NbMo₃S₄Se₄ (Cm), two-dimensional crystal, N = 2 layers / r2SCAN meta-GGA / density of electronic states g(E) within roughly 0.2 eV on either side of the Fermi level 0.304 states/eV per atom
tin zinc selenide (SnZnSe₂) (P6₃mc) / OFR2 / calculated widest gap in the density of states around E_F 0.717 eV / calculated energy of the lowest unoccupied state relative to the highest occupied state 0.717 eV
V₃Ir intermetallic (Fm3̄m), (110) face, 10.5 Å thick film / HSE06 hybrid DFT / calculated E_g 0.0 eV; vs lab value: bulk V3Ir (A15, Pm-3n): band gap = 0 eV (a metal, no gap)
wolframite-type MgMoO4 (P2/c), Sb substituting for Mo, 1 in 4 / DFT (PBEsol) / net magnetic moment of the simulation cell (spin only) 1 μB / maximum site-projected spin moment 0.216 μB
Ca₅Ag₂Al intermetallic (Fmmm), neutral V(Al) defect, 32-atom simulation cell, with respect to the elemental phases / r2SCAN+SOC (remark: doubtful: it includes the strain energy of another functional's geometry) / defect formation enthalpy ΔH_f 1.1 eV
Sc4NbCo5 (P4/mmm), (101) surface, 12.1 Å film / DFT (PBEsol) / net magnetization 0.2 Bohr magnetons per atom
copper aluminum oxide (CuAl₂O₄) (I4₁/amd), Si(Al) defect, site fraction 1/8 / DFT (PBEsol) / length of lattice vector a 5.702 Å / lattice constant c 8.060 Å / average nearest-neighbor distance at the 6-coordinate dopant site 1.809 Å / relative change in volume per atom -0.615 %
Yb₂CN₂O₂ (P3̄m1), Se(N) defect, site fraction 1/8 / DFT (PBEsol) / density of electronic states g(E) within roughly 0.4 eV on either side of the Fermi level 3.544 states/eV per atom
technetium phosphide (Tc₂P₃), (100)-oriented slab, around 10 angstroms thick, outermost phosphorus swapped out for antimony / SCAN+rVV10 / density of electronic states g(E) within roughly 0.2 eV on either side of the Fermi level 0.489 states/eV per atom
platinum telluride (Pt₂Te) (P6₃/mmc), (0001) face, 4.3 Å thick film / rVV10 / density of electronic states g(E) within roughly 0.2 eV on either side of the Fermi level 0.704 states/eV per atom
γ-Si3N4 (Fd-3m), Nb substituting for Si (6-fold site), 16.7% Nb / WC (remark: doubtful: the moment doesn't fit the electron count, so bands are partly filled on this k-mesh) / net magnetic moment of the simulation cell (spin only) 0.648 μB / maximum site-projected spin moment 0.375 μB
Mg₂Zn₃S₄Se (Imm2) / DFT (PBEsol) (remark: doubtful) / hole effective mass (harmonic mean over directions) 0.486 m_e
CaTiNbIr2 (I-4m2), Ba substituting for Ca, 1 in 5 / DFT (PBEsol) / substitutional energy 0.9 eV
Ta2VSi2 (P4/mbm), (100) surface, 12.9 Å film / N12 / calculated E_g 0.0 eV
MoWCoNi₂Si₄ (Cm) / optB88-vdW / density of electronic states g(E) within roughly 0.4 eV on either side of the Fermi level 0.515 states/eV per atom
Ti5Ge3O (P63/mcm), V substituting for Ti (8-fold site), 1 in 20 / r2SCAN meta-GGA / length of lattice vector a 7.486 Å / lattice constant c 5.192 Å / average nearest-neighbor distance at the 8-coordinate dopant site 2.583 Å / relative change in volume per atom -0.702 %